Crystal; Case; Functional; Remark; Result
CHOH(a) → COH(a) + H(a) on NiAl(110)-Al/Ni; -; harmonic transition-state theory on r2SCAN+rVV10//rev-vdW-DF2; the same calculation in rev-vdW-DF2 missed its lab check on barriers; "log10(k_1/s⁻¹), forward step, T = 200 °C 7.4; log10(k_1/s⁻¹), forward step, T = 300 °C 8.6; log10(k_1/s⁻¹), forward step, T = 400 °C 9.4; log10 of the reverse rate constant in s⁻¹ at 300 °C, per site at unit coverages 6.0"
1,2,4-triazole adsorbed on amorphous Si3N4 with 4.3 NH2 and 4.3 NH per nm²; associative (non-dissociative) adsorption at 0.86 nm⁻²; ωB97M-V//r2SCAN+rVV10; "not checked against measurements; one small patch, and a learned potential made the glass; the surface is metastable, as it has a lower form"; ΔE_ads (negative means binding) -1.11 eV
H on O's site in a stack of amorphous HfO2 and amorphous SiO2 between TiN(001) electrodes with 1.7 more O per nm²; 2.1 Å from the outer electrode plane, interface 1 (a-HfO2), nearest neighbours 2 Hf + 1 Ti, 8.6×10¹³ per cm²; r2SCAN; "one site in one model; not checked against measurements"; defect formation energy, E_F set by the metal electrode, μ from the total energies of the H2 and O2 molecules 5.22 eV
slab model of the tetragonal ZrO2 (001) surface (P42/nmc, free-standing, 7 cation layers); indices in the a, b, c = 3.6, 3.6, 5.2 Å setting, adsorbate-free; r2SCAN on r2SCAN+rVV10 geometries; not checked against measurements; "specific surface energy (mean of both faces) 1.4 J m-2; energy with respect to the bulk monoclinic (P21/c) phase 398.5 meV per cation; bulk energy of the parent phase with respect to monoclinic P21/c bulk 79.8 meV per cation; absolute vacuum-level difference between the two surfaces 0.02 eV"
gas-phase dissociation TaCl(OMe)⁺ → Ta(OMe)⁺ + Cl; -; ωB97M-V//ωB97X-D3(BJ); "not checked against measurements; a ground state's spin is unsure"; energy change on dissociation at 0 K 4.76 eV
gas-phase reaction Ru(C2H5)Cp(CO) + cyclo[NHSiH2NHSiH2] → RuH(cyclo[NSiH2NHSiH2])(C2H5)Cp(CO); "second reactant: a molecular model of a silazane ring of two Si; surface modeled: silicon nitride"; ωB97M-V//ωB97X-D3(BJ); -; "Eckart tunnelling correction κ for the highest-energy TS at 100 °C 1.7; Eckart tunnelling correction κ for the highest-energy TS at 200 °C 1.4; Eckart tunnelling correction κ for the highest-energy TS at 300 °C 1.3; Eckart tunnelling correction κ for the highest-energy TS at 400 °C 1.2"
Cl_O defect in amorphous In2O3; site: O, original bonds: In 2.09/2.14/2.21/2.27 Å, Fermi level: CBM, reference states: ½Cl2 and ½O2; HSE06 (relaxed in HSE06); "a learned potential made the glass; not checked against measurements; one site in one model; a lower form of another sort isn't counted"; formation energy in charge state +1 1.75 eV
dissociative ionization of gaseous InCl3(OH2) by electron impact to give InCl3 + H2O⁺ + 2 e⁻; -; B2GP-PLYP-D3(BJ)//ωB97X-D3(BJ); not checked against measurements; thermochemical threshold E_th(0 K) 13.27 eV